DFT results

Task: estimate the SevenNet-l3i5 (machine-learned potential) result for Ca3Zr2O7 [I4/mmm, #139] (remark: without LO-TO splitting).
Answer: highest phonon wavenumber at q = 0 (without LO–TO splitting) 732 cm⁻¹

Q: What does PET-OMat-S (machine-learned potential) give for CsHf2P2 [I4/mmm, #139] (remark: without LO-TO splitting)?
A: The highest phonon wavenumber at q = 0 (without LO–TO splitting) is 317 cm⁻¹.

Q: What does PET-MAD-S 1.6 (machine-learned potential) give for Zn6S3Se2Te [P3m1, #156] (remark: without LO-TO splitting)?
A: The highest phonon wavenumber at q = 0 (without LO–TO splitting) is 330 cm⁻¹.

Task: estimate the MACE-MPA-0 (machine-learned potential) result for Tl2AuInCl6 [P-3m1, #164] (remark: without LO-TO splitting).
Answer: highest phonon wavenumber at q = 0 (without LO–TO splitting) 247 cm⁻¹

Q: What does vdW-DF-cx give for ScInN2 [R-3m] (remark: without LO-TO splitting)?
A: The highest phonon wavenumber at q = 0 (without LO–TO splitting) is 573 cm⁻¹.

Q: What does PET-OMat-S (machine-learned potential) give for ScTaPd6 [P4/mmm, #123] (remark: without LO-TO splitting)?
A: The highest phonon wavenumber at q = 0 (without LO–TO splitting) is 207 cm⁻¹.

Q: What does SevenNet-0 (machine-learned potential) give for Y2CdSe4 [P3m1] (at 1.5 GPa) (remark: without LO-TO splitting)?
A: The highest phonon wavenumber at q = 0 (without LO–TO splitting) is 280 cm⁻¹.

Task: estimate the MACE-MPA-0 (machine-learned potential) result for Ba2TiTaO6 [P4/mmm] (remark: without LO-TO splitting).
Answer: highest phonon wavenumber at q = 0 (without LO–TO splitting) 485 cm⁻¹